First-principles data

Compound  Method  Remark  ETS − EIS, with the adsorbed reactant as initial state [eV]
the reaction CH2CH* → CH2* + CH* on Si-terminated TaSi2(10-12)  rev-vdW-DF2  this method missed its lab check  0.71
surface reaction CH2CHC(C)O_ads → CHCHC(C)O_ads + H_ads on single-crystal Ru(10-15)  optB88-vdW//rev-vdW-DF2  the same calculation in rev-vdW-DF2 missed its lab check  1.00